gas-phase reaction BH2(OiPr) → BH + iPrOH by transition-state theory on PBE0-D3(BJ) (remark: not checked against measurements; the saddle lies below the separated products) → base-10 logarithm of the high-pressure limiting rate constant (in s⁻¹) at 200 °C -39.1, base-10 logarithm of the high-pressure limiting rate constant (in s⁻¹) at 300 °C -29.1, base-10 logarithm of the high-pressure limiting rate constant (in s⁻¹) at 400 °C -22.1
gas-phase reaction Ta(NEt)(OiPr)3 → Ta(NEt)H(OiPr)2 + Me2CO by transition-state theory on PBE0-D3(BJ) (remark: not checked against measurements; the saddle lies below the separated products) → base-10 logarithm of the high-pressure limiting rate constant (in s⁻¹) at 200 °C -7.8, base-10 logarithm of the high-pressure limiting rate constant (in s⁻¹) at 300 °C -4.1, base-10 logarithm of the high-pressure limiting rate constant (in s⁻¹) at 400 °C -1.4
gas-phase reaction GeMe3(NiPr2) → GeMe3(NHiPr) + propene by transition-state theory on ωB97M-V//PBE0-D3(BJ) (remark: not checked against measurements) → base-10 logarithm of the high-pressure limiting rate constant (in s⁻¹) at 200 °C -16.1, base-10 logarithm of the high-pressure limiting rate constant (in s⁻¹) at 300 °C -11.0, base-10 logarithm of the high-pressure limiting rate constant (in s⁻¹) at 400 °C -7.4
gas-phase reaction Sn(OMe)2 → SnH(OMe) + HCHO by transition-state theory on CCSD(T)//PBE0-D3(BJ) (remark: not checked against measurements; the saddle lies below the separated products) → base-10 logarithm of the high-pressure limiting rate constant (in s⁻¹) at 200 °C -2.9, base-10 logarithm of the high-pressure limiting rate constant (in s⁻¹) at 300 °C 0.0, base-10 logarithm of the high-pressure limiting rate constant (in s⁻¹) at 400 °C 2.0
gas-phase reaction ZnMe(OiPr) → ZnHMe + Me2CO by transition-state theory on CCSD(T)//PBE0-D3(BJ) (remark: not checked against measurements) → base-10 logarithm of the high-pressure limiting rate constant (in s⁻¹) at 200 °C -2.2, base-10 logarithm of the high-pressure limiting rate constant (in s⁻¹) at 300 °C 0.6, base-10 logarithm of the high-pressure limiting rate constant (in s⁻¹) at 400 °C 2.5
gas-phase reaction GaH2Cl → GaH + HCl by transition-state theory on r²SCAN-D4//PBE0-D3(BJ) (remark: not checked against measurements) → base-10 logarithm of the high-pressure limiting rate constant (in s⁻¹) at 200 °C -8.9, base-10 logarithm of the high-pressure limiting rate constant (in s⁻¹) at 300 °C -4.9, base-10 logarithm of the high-pressure limiting rate constant (in s⁻¹) at 400 °C -2.1
gas-phase reaction ZnMe(NEtMe) → ZnHMe + MeN=CHMe by transition-state theory on r²SCAN-D4//PBE0-D3(BJ) (remark: not checked against measurements) → base-10 logarithm of the high-pressure limiting rate constant (in s⁻¹) at 200 °C -3.8, base-10 logarithm of the high-pressure limiting rate constant (in s⁻¹) at 300 °C -0.8, base-10 logarithm of the high-pressure limiting rate constant (in s⁻¹) at 400 °C 1.4
the gas-phase reaction Mg(NHMe)2 → MgH(NHMe) + HN=CH2 by transition-state theory on CCSD(T)//PBE0-D3(BJ) (remark: not checked against measurements; the saddle lies below the separated products) → base-10 logarithm of the high-pressure limiting rate constant (in s⁻¹) at 200 °C -2.4, base-10 logarithm of the high-pressure limiting rate constant (in s⁻¹) at 300 °C 0.3, base-10 logarithm of the high-pressure limiting rate constant (in s⁻¹) at 400 °C 2.3
gas-phase reaction Bi(NEt2)3 → BiH(NEt2)2 + EtN=CHMe by transition-state theory on PBE0-D3(BJ) (remark: not checked against measurements) → base-10 logarithm of the high-pressure limiting rate constant (in s⁻¹) at 200 °C -9.9, base-10 logarithm of the high-pressure limiting rate constant (in s⁻¹) at 300 °C -5.8, base-10 logarithm of the high-pressure limiting rate constant (in s⁻¹) at 400 °C -2.9
gas-phase reaction BCl2(NHtBu) → BCl2(NH2) + Me2C=CH2 by transition-state theory on ωB97M-V//PBE0-D3(BJ) (remark: not checked against measurements) → base-10 logarithm of the high-pressure limiting rate constant (in s⁻¹) at 200 °C -18.3, base-10 logarithm of the high-pressure limiting rate constant (in s⁻¹) at 300 °C -12.5, base-10 logarithm of the high-pressure limiting rate constant (in s⁻¹) at 400 °C -8.5
gas-phase reaction Mg(tBu)2 → MgH(tBu) + Me2C=CH2 by transition-state theory on ωB97M-V//PBE0-D3(BJ) (remark: not checked against measurements) → base-10 logarithm of the high-pressure limiting rate constant (in s⁻¹) at 200 °C -1.4, base-10 logarithm of the high-pressure limiting rate constant (in s⁻¹) at 300 °C 1.3, base-10 logarithm of the high-pressure limiting rate constant (in s⁻¹) at 400 °C 3.3
gas-phase reaction SnH3(OiPr) → SnH4 + Me2CO by transition-state theory on r²SCAN-D4//PBE0-D3(BJ) (remark: not checked against measurements) → base-10 logarithm of the high-pressure limiting rate constant (in s⁻¹) at 200 °C -8.3, base-10 logarithm of the high-pressure limiting rate constant (in s⁻¹) at 300 °C -4.6, base-10 logarithm of the high-pressure limiting rate constant (in s⁻¹) at 400 °C -2.0